an isolated pair of neutral Al and Pd atoms, lowest electronic state found, relative to the separate atoms | scalar-relativistic MP2 (remark: not checked against measurements) | interaction energy (1.1 Å apart): 59.07 eV | interaction energy (1.2 Å apart): 35.66 eV | interaction energy (1.3 Å apart): 21.14 eV | interaction energy (1.4 Å apart): 12.01 eV | interaction energy (1.5 Å apart): 6.188 eV | interaction energy (1.6 Å apart): 2.436 eV